We ran r²SCAN+rVV10 on a neutral N atom on C's site in bare diamond(001) surface, 2×1 reconstructed (in-plane supercell area 1.01 nm²) (remark: a carrier lies partly on the slab's underside; the reference's carrier lies at the surface, so it depends on that one's depth) and found that its N Bader charge, top atomic layer is -0.88 e and its N Bader charge, sixth atomic layer is -0.89 e.